Computed values

compound, symmetry, system, functional, E_vac − E_CBM [eV]
BeCl₂, P3̄m1, "2D sheet, 2 ML", optB88-vdW, 1.93